First-principles data

| formula | symmetry | case | method | theoretical Eg [eV] |
|---|---|---|---|---|
| BaScTe2F | P4/mmm | - | HSE | 1.0 |
| Ca2 Mn1 Se3 | Cmcm | moments aligned ferromagnetically | evGW@r²SCAN | 3.4 |
| Ba2 Cu1 Pt1 | Amm2 | - | r²SCAN | 0.0 |
| C₁₈H₁₄O₂Se₂ | P1̄ | (010) in-plane biaxial strain of -1.5% | HSE06+D3(BJ) | 1.0 |